DFT results

With LDA, we obtain for Zn3Cu2Ni (space group P4/mmm) (remark: doubtful: it includes the strain energy of another functional's geometry) a ΔEf of -0.2 eV/atom.
With r²SCAN, we obtain for the point defect Te_P (site 4 of 6) in RuP3 (space group P-1) (sublattice concentration 1/36) an a-axis length of 5.925 Å, a unit-cell parameter b of 5.983 Å, a lattice constant c of 8.166 Å, an average of the 4 shortest interatomic distances from the doping site of 2.460 Å and a per-atom volume change ΔV/V0 of 1.880 %.
With MVS, we obtain for the BiYBa(001) surface (space group I4/mmm) (slab thickness = 9.1 Å) a WF of 2.1 eV.
With HSE06, we obtain for the Ag2Sr2Ge(010) surface (space group C2/c) (slab thickness = 11.9 Å) a DOS within ~0.2 eV of EF of 0.348 states/eV per atom.
Calculations on Ga3AgAu4Ca2 (space group P-4m2) with HISS yield a DOS within ~0.4 eV of EF of 0.322 states/eV per atom.
With r²SCAN, we obtain for Co2BaF6 (space group P-31m) a calculated largest energy gap near the Fermi level of 1.875 eV and a calculated E_LUMO − E_HOMO of 1.875 eV.
With r²SCAN, we obtain for RhNi3 (space group P63/mmc) a magnetic moment per atom of 0.8 μ_B/atom.
With HSE06, we obtain for Al3Ga2N3As2 (space group C2) a mean atomic volume of 15 Å3/atom.